Calculated properties

VMoSe4 [P-6m2], neutral antisite vanadium on the molybdenum sublattice, 24-atom cell
functional: rVV10
average outward relaxation of the first-neighbor shell around the defect: -0.049 Å
maximum host-atom displacement: 0.049 Å

HfZrTiPd2Ni2As4 [Pm], neutral As vacancy (7-fold site), 44-atom cell
functional: r2SCAN meta-GGA
average outward relaxation of the first-neighbor shell around the defect: -0.074 Å
maximum host-atom displacement: 0.335 Å